Computed values

initially bare cubic TaN(100), then modified (added O: 2.6 per nm²), recoil ejection of O from the surface, 0.77 nm² slab at 0 K, outermost O launched along the outward normal, 1 bond to substrate Ta by r2SCAN+rVV10 on r2SCAN geometries (remark: not checked against measurements; may be of another electronic state than r2SCAN's; r2SCAN probably overstates the slab's magnetism) => frozen-geometry removal energy E_rem of neutral O 8.68 eV
reaction Ru(acac)3* → Ru(acac)2* + acac* on Ru(0001) precovered with 5.7 NH per nm², 1.59 nm² cell, acac: acetylacetonate by rev-vdW-DF2 (remark: this method missed its lab check on clean surfaces' barriers; the barrier may be far too high, as the path may not begin at the reactant's lowest pose; DFT didn't follow the whole path; the clean surface's value is doubtful) => difference in gas-referenced transition-state energy between the covered and clean surfaces (covered − clean) 1.49 eV
hydrogen-terminated InN(000-1) surface, reaction H* + H* → H2(g) (recombinative desorption) at two neighbouring top atoms (N-H and N-H), 75% H coverage of the top-layer atoms, lateral cell area 1.30 nm² by rev-vdW-DF2//r2SCAN+rVV10 (remark: not checked against measurements) => reaction energy ΔEr to the isolated products 4.71 eV
a-InGaZnO (In:Ga:Zn = 1:4:1), Ga atom (bonded to 4 O at 1.80 to 1.88 Å), defect-free, melt-quenched sample 3 by r2SCAN meta-GGA (remark: such values missed their lab check; a learned potential made the glass) => C_Q (e²qQ/h) of ⁷¹Ga -12.8 MHz, quadrupole asymmetry parameter η 0.72